amorphous SiCN:H with a hydrogen content of 39 at.% (simulation cell Si36N22C28H54), reaction Si-N + HCl → Si-Cl + H-N of one molecule with one Si-N bond, at one 1.77 Å bond picked for a low transition state, with the attacked Si bonded to 1 H, 1 N and 2 C, and the leaving N to 1 H and 2 Si at angles of 114° and 121° to the bond | PBE0-D3(BJ) on r2SCAN+rVV10 geometries (remark: the glass is a bond-switching model) | theoretical zone-centre energy gap of the cell prior to the molecule's arrival 5.49 eV | theoretical supercell band gap at Γ with the unreacted molecule nearby 5.54 eV | theoretical supercell band gap at Γ in the product state 5.63 eV